Computed values

- fluorinated (001) surface of monoclinic HfO₂ with a bridging F coverage of 7.6 nm⁻², C atom (bonded to 2 O) of intact adsorbed CO2, areal coverage of 0.95 per square nanometer: HSE06 ΔSCF on r2SCAN+rVV10 geometries (remark: not checked against measurements; one of several forms of this termination; the surface is metastable, as it has a lower form; less sure, as electrons probably drifted into a level that the hole pulls down) XPS chemical shift of C 1s vs. C bonded to 2 O in CO₂(g) -0.29 eV
- α-cristobalite SiO2(101) with 4.9 single silanols per nm², C atom (in C4H10O2Sb; bonded to 2 H, O and C; C-O 1.43 Å, C-C 1.51 Å) of the adsorbed product of the step O-H* + Sb(OEt)3 → O-Sb(OEt)2* + EtOH, coverage 0.61 per nm²: PBEsol ΔSCF on r2SCAN+rVV10 geometries (remark: not checked against measurements; the product may have lower forms; less sure, as electrons probably drifted into a level that the hole pulls down) core-level C 1s binding-energy shift (relative to C bonded to 2 H, O and C in gaseous Sb(OEt)3) -0.25 eV